DFT results

r2SCAN+rVV10 run on isolated Hf adatom at the B-type step (triangular microfacet) on Ru(0001) (remark: this method missed its lab check on metal adatoms; the slab's magnetism may be an artefact) finished: adsorption energy at the step foot, relative to the free atom (negative = bound) = -8.045 eV